Calculated properties

r2SCAN+rVV10 gives the band of the symmetric C-H stretch of CH3 bonded to In (2 modes per cell) at the reacting site after the step Hf-O-H* + InMe3 → Hf-O-InMe2* + CH4 (earlier: HfCl4 binds at O-H and loses Cl as HCl, then H2O replaces the grafted group's Cl with OH, releasing HCl (three times)) on α-cristobalite SiO2(101) with 4.9 single silanols per nm² (1.6 nm² cell) (remark: the product may have lower forms) a mean bond length ⟨r⟩ of the stretching bonds of 1.091 angstrom and a Cartesian interatomic force constant along the bond of 30.9 eV/Å².